compound	space group	method	remark	bulk over shear modulus	longitudinal sound speed [km/s]	transverse sound speed [km/s]	mean sound speed [km/s]	Debye temperature [K]	minimum lattice thermal conductivity [W/(m K)]
Y<sub>3</sub>Mg<sub>3</sub>RhCu<sub>2</sub>	No. 189	r²SCAN	metallic, and in good metals electrons carry most of the heat	3.65	4.33	1.94	2.19	235	0.60